DFT results

- TiSn3O8 (R-3): PBEsol+U (remark: doubtful: it includes the strain energy of another functional's geometry) energy of mixing from SnO2 and TiO2 in the Pa-3 structure 5.067 meV/atom
- O8SnTi3 (R-3): HSE03 (remark: doubtful: it includes the strain energy of another functional's geometry) energy of mixing from SnO2 and TiO2 in the Pa-3 structure 4.612 meV/atom
- O4SnTi (P21/c): MACE-MPA-0 (machine-learned potential) (remark: doubtful: the cell and its end members may not have kept one structure) energy of mixing from SnO2 and TiO2 in the Pa-3 structure 5.161 meV/atom